Simulation summary

rhombohedral AlNiF$_6$ (R$\bar{3}$, rhombohedral), at the lattice parameters of CrNiF$_6$
functional: LAK
theoretical energy band gap: 0.83 eV

AgTlSiSe4 (I-4)
functional: r²SCAN
E$_f$: -0.38 eV atom⁻¹

monoclinic TaNbAsP (Pc, monoclinic)
functional: HSE
E$_f$: -0.96 eV atom⁻¹

Ir4P4Te3S (R3), -3% biaxial strain in the (0001) plane
functional: MACE-MPA-0 (machine-learned potential)
remark: without LO-TO splitting
highest optical phonon frequency at Γ: 375 cm-1

cubic NbMo$_2$ (Fd$\bar{3}$m, cubic)
functional: SevenNet-l3i5 (machine-learned potential)
bulk modulus B: 246 GPa

Sr2ScSbO6 (I4/m)
functional: GGA-PBEsol
E$_f$: -2.78 eV atom⁻¹

orthorhombic Nb$_2$RuMo (Pmmm, orthorhombic)
functional: PET-OMAD-S (machine-learned potential)
volume per atom: 15.9 Å³/atom

orthorhombic ordered AlAs$_{0.25}$Sb$_{0.75}$ (Amm2, orthorhombic), under 3 GPa
functional: PET-OMat-S (machine-learned potential)
κ$_l$,avg (300 K): 26.29 W/(m·K)
κ$_l$,avg (300 K, no isotope scattering): 26.75 W/(m·K)

cubic AuBC$_4$N$_4$ (P$\bar{4}$3m, cubic)
functional: ωB97X
theoretical direct band gap: 10.33 eV

rhombohedral ordered MgS$_{0.5}$Se$_{0.5}$ (R$\bar{3}$m, rhombohedral)
functional: r²SCAN
density: 3.502 g/cm^3
average nearest-neighbor distance: 2.648 Å
a-axis lattice constant: 3.768 Å
c lattice constant: 18.47 Å
average Mg-site bond length (6 nearest neighbors): 2.665 Å

cubic MgMo$_2$O$_4$ (Fd$\bar{3}$m, cubic)
functional: HSE
volume per atom: 10.9 Å³/atom

rhombohedral ordered AlSe$_{0.5}$S$_{0.5}$ (R3m, rhombohedral)
functional: DD-RSH-CAM
theoretical energy band gap: 2.34 eV

InGaAl2Sb2As2 (Cm)
functional: GGA-PBEsol
E$_f$: -0.20 eV atom⁻¹

NaMnCl3 (R-3), -3% biaxial strain in the (11-20) plane
functional: SevenNet-l3i5 (machine-learned potential)
lowest q = 0 optical phonon frequency ν$_{opt}$ (minus sign if imaginary): 78.82 cm-1

triclinic CaMg$_3$Bi$_2$N$_6$ (P1, triclinic)
functional: DFT-LDA
remark: doubtful
harmonic mean of the directional hole effective masses: 2.630 m₀

trigonal CsScMnCl$_6$ (P312, trigonal)
functional: r²SCAN
volume per atom: 32.4 Å³/atom

hexagonal HfWRuC (P$\bar{6}$m2, hexagonal)
functional: OFR2
theoretical energy band gap: 0.00 eV

RhNiAl2 (Cm)
functional: GGA-PBEsol
Poisson's ratio from the Hill-averaged bulk and shear moduli: 0.291
longitudinal sound speed in the polycrystalline material: 6.512 km s⁻¹
shear sound speed (polycrystalline): 3.536 km s⁻¹
Debye characteristic temperature from elastic data: 502.1 K

rhombohedral CdInPS (R3m, rhombohedral)
functional: DFT-LDA
theoretical direct band gap: 0.616 eV

orthorhombic In$_2$Ga$_2$AlSb$_5$ (Imm2, orthorhombic)
functional: GGA-PBEsol
Debye characteristic temperature from elastic data: 230.7 K

monoclinic Mg$_3$Zn$_3$S$_2$Te$_3$Se (Cm, monoclinic), under uniaxial strain of +2% in the [010] direction, other dimensions fixed
functional: r²SCAN
ε(0): 9.0

hexagonal TaNb$_2$C (P6$_3$/mmc, hexagonal)
functional: MACE-MPA-0 (machine-learned potential)
volume per atom: 15.2 Å³/atom

rhombohedral ordered In$_{0.5}$Al$_{0.5}$N (R$\bar{3}$m, rhombohedral), under 2.5 GPa
functional: HSE
theoretical energy band gap: 3.22 eV
experimental value: In0.5Al0.5N (alloy, wurtzite, P63mc): optical gap 2.56 eV (film, sputtered on sapphire, degenerate n-type 10^20-10^21 cm-3, Burstein-Moss shifted)

SnPtS2Te2 (P2/m), -3.6% uniaxial strain along [100], other dimensions held
functional: r2SCAN+D3(BJ)
lowest q = 0 optical phonon frequency ν$_{opt}$ (minus sign if imaginary): 82.93 cm-1